Calculated properties

## cesium thallium bismuth bromide Cs<sub>2</sub>TlBiBr<sub>6</sub> [Fm-3m, No. 225], +1.5% biaxial strain in the (001) plane
hybrid DFT (HSE06) results
calculated E<sub>g</sub> (direct): 2.440 eV

## CdI2-type hafnium diselenide, -4.5% biaxial strain in the (0001) plane, other dimensions held
optB86b-vdW results
lowest zone-center optical phonon frequency (negative if imaginary): 110.7 cm⁻¹

## Sr2HfZrO6 [Pmm2]
MACE-MPA-0 (machine-learned potential) results
bulk modulus: 142 GPa

## Ir2Pd [I4/mmm], -4.5% uniaxial strain along [001]
DFT (PBE) results
DOS within ~0.2 eV of E<sub>F</sub>: 1.224 states/eV per atom
E(ε) − E(0): 24.05 meV atom⁻¹
σ (uniaxial, tension positive): -11.73 GPa

## Ga<sub>3</sub>AlPAs<sub>3</sub> [R3m, No. 160]
PBE+D4 results
calculated band gap: 0.95 eV

## AuHO<sub>2</sub>, isolated sheet, +1.5% uniaxial strain along a shortest lattice vector
DFT (r2SCAN) results
remark: doubtful
VBM depth below vacuum: 6.71 eV

## Ni3Cu3Sn2 [R3m]
DFT (PBEsol) results
DOS within ~0.2 eV of E<sub>F</sub>: 0.480 states/eV per atom

## titanium orthosilicate (TiSiO<sub>4</sub>) [F-43m, No. 216]
DFT (PBE) results
E<sub>form</sub>: -2.90 eV/atom

## aluminum nitride (AlN), -2% uniaxial strain along [0001]
PBE+D2 results
directionally averaged hole effective mass (harmonic mean): 0.665 m_0
E(ε) − E(0): 4.483 meV atom⁻¹
σ (uniaxial, tension positive): -6.595 GPa

## magnesium yttrium telluride MgY<sub>2</sub>Te<sub>4</sub> [P-6m2, No. 187], +2% biaxial strain in the (0001) plane, other dimensions held
DFT (r2SCAN) results
directionally averaged hole effective mass (harmonic mean): 0.796 m_0
E(ε) − E(0): 7.181 meV atom⁻¹
avg. in-plane stress (+ = tension): 1.366 GPa

## potassium hexabromoselenate (K<sub>2</sub>SeBr<sub>6</sub>) [Fm-3m, No. 225], -2% uniaxial strain along [111]
DFT (PBE) results
E(ε) − E(0): 0.860 meV atom⁻¹
σ (uniaxial, tension positive): -0.359 GPa

## In2ScAlO6 [P-6m2]
SevenNet-0 (machine-learned potential) results
VRH shear modulus G: 62.88 GPa
Young's modulus E in the Hill approximation: 167.8 GPa
second-order elastic constant C<sub>11</sub>: 256.7 GPa
second-order elastic constant C<sub>12</sub>: 154.8 GPa
second-order elastic constant C<sub>13</sub>: 112.4 GPa
second-order elastic constant C<sub>33</sub>: 254.2 GPa

## Fe-Co-Ni compound Fe<sub>7</sub>Co<sub>5</sub>Ni<sub>2</sub> [P2/m, No. 10]
EAM (force field) results
lowest zone-center optical phonon frequency (negative if imaginary): 79.95 cm⁻¹

## HgGeO3 [R32]
PET-MAD-S 1.6 (machine-learned potential) results
atomic volume: 11.7 Å^3/atom

## hafnium vanadium selenide HfVSe<sub>4</sub> [P4/mmm, No. 123]
PBE+rVV10L results
remark: doubtful
DOS within ~0.2 eV of E<sub>F</sub>: 0.347 states/eV per atom
near-E<sub>F</sub> spin polarization: 44.60 %

## aluminium niobate (AlNbO<sub>4</sub>) [Cmmm, No. 65]
DFT (PBE) results
E<sub>form</sub>: -2.79 eV/atom

## Ni-Sn-Bi compound Ni<sub>2</sub>SnBi [P-6m2, No. 187]
DFT (PBEsol) results
remark: without LO-TO splitting
highest-frequency Γ mode without LO–TO splitting: 249 cm⁻¹

## AlNbAs<sub>2</sub>Cl<sub>2</sub> [P2/m, No. 10]
DFT-LDA results
remark: doubtful
DOS within ~0.2 eV of E<sub>F</sub>: 0.477 states/eV per atom

## Sr2BiH [P4/mmm]
PET-MAD-S 1.6 (machine-learned potential) results
VRH shear modulus G: 25.01 GPa
Young's modulus E in the Hill approximation: 59.12 GPa
second-order elastic constant C<sub>11</sub>: 57.59 GPa
second-order elastic constant C<sub>12</sub>: 20.39 GPa
second-order elastic constant C<sub>13</sub>: 12.45 GPa
second-order elastic constant C<sub>33</sub>: 73.35 GPa

## HgPBr [Cm, No. 8], +1.5% biaxial strain in the (001) plane
PBE+D3(BJ) results
longest Hg bond length in the first coordination shell: 2.588 Å
relative change in the (001) interplanar spacing: -0.565 %

## gallium aluminum arsenide GaAl<sub>2</sub>As<sub>3</sub> [I-4m2, No. 119]
HSE06@PBE results
calculated band gap: 2.02 eV

## cobalt copper antimonide Co<sub>3</sub>Cu<sub>7</sub>Sb<sub>3</sub> [P6<sub>3</sub>, No. 173]
DFT (PBE) results
maximum atom-resolved spin moment: 0.250 Bohr magnetons

## PdNi2 [Immm]
WC results
calculated band gap: 0.00 eV

## Al3PAs2 [P3m1]
PBE+D3(BJ) results
atomic volume: 22.0 Å^3/atom